With r2SCAN+D3(BJ), we obtain for an atomically thin sheet of SnNbSe4 (C2/m) (thickness of 2 layers) (remark: doubtful: the cells may differ in a second way, such as a distortion that only some of them made, so their differences needn't come from the stated change) a cleavage energy of 0.4 J/m².